DFT results

[r2SCAN] Sr₂Ca₆PtAg [Fm3̄m]: G = 10.5 GPa, E-modulus = 27.3 GPa, ν = 0.31, density ρ = 3.01 g cm⁻³, bulk modulus of elasticity = 23.7 GPa, universal anisotropy index A^U = 0.02
[r2SCAN+U] Co₂GeO₃ [P1̄]: G = 36.1 GPa, E-modulus = 92.9 GPa, ν = 0.29, density ρ = 5.29 g cm⁻³, bulk modulus of elasticity = 64.7 GPa, universal anisotropy index A^U = 1.1
[r2SCAN] Mg₄CuAg₃ [P4/mmm]: G = 33.7 GPa, E-modulus = 87.5 GPa, ν = 0.30, density ρ = 5.80 g cm⁻³, bulk modulus of elasticity = 72.2 GPa, universal anisotropy index A^U = 2.5
[r2SCAN+rVV10] Y5SbAs4 [I4/m]: G = 53.5 GPa, E-modulus = 131 GPa, ν = 0.22, density ρ = 5.65 g cm⁻³, bulk modulus of elasticity = 79.0 GPa, universal anisotropy index A^U = 0.63
[r2SCAN] CaGaGe [P6₃/mmc]: G = 38.7 GPa, E-modulus = 93.9 GPa, ν = 0.21, density ρ = 4.56 g cm⁻³, bulk modulus of elasticity = 50.7 GPa, universal anisotropy index A^U = 0.76
[r2SCAN] Sc₃RhGaAl₂Si₂ [Amm2]: G = 84.2 GPa, E-modulus = 204 GPa, ν = 0.21, density ρ = 4.57 g cm⁻³, bulk modulus of elasticity = 118 GPa, universal anisotropy index A^U = 0.18
[r2SCAN] La4Cu3Zn [Pmm2]: G = 12.8 GPa, E-modulus = 35.5 GPa, ν = 0.38, density ρ = 6.68 g cm⁻³, bulk modulus of elasticity = 51.3 GPa, universal anisotropy index A^U = 0.40
[r2SCAN] CaLaIr₄Si₄ [P4/mmm]: G = 103 GPa, E-modulus = 253 GPa, ν = 0.23, density ρ = 10.3 g cm⁻³, bulk modulus of elasticity = 149 GPa, universal anisotropy index A^U = 0.29
[r2SCAN] YRuAl [Pnma]: G = 37.2 GPa, E-modulus = 101 GPa, ν = 0.35, density ρ = 6.35 g cm⁻³, bulk modulus of elasticity = 115 GPa, universal anisotropy index A^U = 0.39
[r2SCAN] Ca2Ag3RuO6 [C2/m]: G = 29.7 GPa, E-modulus = 81.2 GPa, ν = 0.37, density ρ = 5.58 g cm⁻³, bulk modulus of elasticity = 95.5 GPa, universal anisotropy index A^U = 4.6
[r2SCAN+rVV10] Mn₃Sb₄(N₂H₄)₂(OH)₂S₈ [P1̄]: G = 15.2 GPa, E-modulus = 39.1 GPa, ν = 0.29, density ρ = 3.65 g cm⁻³, bulk modulus of elasticity = 29.0 GPa, universal anisotropy index A^U = 1.4
[r2SCAN] GaAlN2 [P3m1]: G = 122 GPa, E-modulus = 306 GPa, ν = 0.25, density ρ = 4.75 g cm⁻³, bulk modulus of elasticity = 204 GPa, universal anisotropy index A^U = 0.10
[r2SCAN] LaMg2AuSn [I4mm]: G = 29.7 GPa, E-modulus = 77.0 GPa, ν = 0.30, density ρ = 6.73 g cm⁻³, bulk modulus of elasticity = 63.7 GPa, universal anisotropy index A^U = 0.21
[r2SCAN] LaY₅Ag₄ [P4/mmm]: G = 26.8 GPa, E-modulus = 69.2 GPa, ν = 0.29, density ρ = 6.43 g cm⁻³, bulk modulus of elasticity = 54.4 GPa, universal anisotropy index A^U = 0.16
[r2SCAN] NiCu₄Zn₄ [I4/mmm]: G = 43.5 GPa, E-modulus = 119 GPa, ν = 0.36, density ρ = 8.72 g cm⁻³, bulk modulus of elasticity = 143 GPa, universal anisotropy index A^U = 4.0
[r2SCAN+rVV10] C₇H₅ONS [P2₁]: G = 4.2 GPa, E-modulus = 11.3 GPa, ν = 0.35, density ρ = 1.59 g cm⁻³, bulk modulus of elasticity = 11.9 GPa, universal anisotropy index A^U = 4.7
[r2SCAN] ThMn12-type YFe12 [I4/mmm]: G = 67.6 GPa, E-modulus = 175 GPa, ν = 0.29, density ρ = 7.35 g cm⁻³, bulk modulus of elasticity = 140 GPa, universal anisotropy index A^U = 0.05
[r2SCAN] Y₆AlS₅ [C2/m]: G = 53.2 GPa, E-modulus = 132 GPa, ν = 0.24, density ρ = 4.49 g cm⁻³, bulk modulus of elasticity = 84.0 GPa, universal anisotropy index A^U = 0.92
[r2SCAN] Nb₂RuZn₃ [P6₃/mmc]: G = 76.8 GPa, E-modulus = 201 GPa, ν = 0.31, density ρ = 8.96 g cm⁻³, bulk modulus of elasticity = 176 GPa, universal anisotropy index A^U = 0.30
[r2SCAN] MoRh₄Pt₃ [I4/mmm]: G = 132 GPa, E-modulus = 343 GPa, ν = 0.29, density ρ = 15.7 g cm⁻³, bulk modulus of elasticity = 277 GPa, universal anisotropy index A^U = 0.21
[r2SCAN+rVV10] PdCrTe4 [P2/m]: G = 16.6 GPa, E-modulus = 44.4 GPa, ν = 0.34, density ρ = 7.26 g cm⁻³, bulk modulus of elasticity = 43.1 GPa, universal anisotropy index A^U = 1.9
[r2SCAN] TlCr₄VS₈ [Cm]: G = 39.0 GPa, E-modulus = 96.5 GPa, ν = 0.24, density ρ = 4.60 g cm⁻³, bulk modulus of elasticity = 59.9 GPa, universal anisotropy index A^U = 0.43
[r2SCAN] NiRhGe₂ [Pmc2₁]: G = 69.7 GPa, E-modulus = 183 GPa, ν = 0.31, density ρ = 8.96 g cm⁻³, bulk modulus of elasticity = 159 GPa, universal anisotropy index A^U = 1.8
[r2SCAN+rVV10] C4H6N6O3 [C2/c]: G = 9.7 GPa, E-modulus = 24.5 GPa, ν = 0.26, density ρ = 1.77 g cm⁻³, bulk modulus of elasticity = 14.9 GPa, universal anisotropy index A^U = 2.9
[r2SCAN+rVV10] BaMg₂Bi₂ [P3̄m1]: G = 24.8 GPa, E-modulus = 60.8 GPa, ν = 0.22, density ρ = 5.93 g cm⁻³, bulk modulus of elasticity = 36.8 GPa, universal anisotropy index A^U = 0.39; vs lab value: density = 5.95 g/cm³ (Al2CaSi2 type, X-ray density)
[r2SCAN] Ti₂CrAu [P4/mmm]: G = 51.3 GPa, E-modulus = 137 GPa, ν = 0.33, density ρ = 9.30 g cm⁻³, bulk modulus of elasticity = 138 GPa, universal anisotropy index A^U = 0.30
[r2SCAN] Ni7GaP2 [I4/mmm]: G = 84.4 GPa, E-modulus = 223 GPa, ν = 0.32, density ρ = 7.90 g cm⁻³, bulk modulus of elasticity = 204 GPa, universal anisotropy index A^U = 0.14
[r2SCAN+rVV10] ordered SrSe₀.₂₅S₀.₇₅ [C2/m]: G = 34.6 GPa, E-modulus = 85.0 GPa, ν = 0.23, density ρ = 3.90 g cm⁻³, bulk modulus of elasticity = 52.2 GPa, universal anisotropy index A^U = 0.58
[r2SCAN] HfTaP [Pnma]: G = 110 GPa, E-modulus = 277 GPa, ν = 0.26, density ρ = 13 g cm⁻³, bulk modulus of elasticity = 196 GPa, universal anisotropy index A^U = 0.46
[r2SCAN] SrAu₃Ga₃ [Pmmn]: G = 26.0 GPa, E-modulus = 70.4 GPa, ν = 0.35, density ρ = 10.5 g cm⁻³, bulk modulus of elasticity = 79.4 GPa, universal anisotropy index A^U = 0.91
[r2SCAN] Sr₃Pd₄Al₂ [C2/m]: G = 24.0 GPa, E-modulus = 63.6 GPa, ν = 0.32, density ρ = 5.82 g cm⁻³, bulk modulus of elasticity = 58.9 GPa, universal anisotropy index A^U = 0.29
[r2SCAN] Co₅SiB₂ [I4/mcm]: G = 102 GPa, E-modulus = 270 GPa, ν = 0.32, density ρ = 7.74 g cm⁻³, bulk modulus of elasticity = 245 GPa, universal anisotropy index A^U = 0.56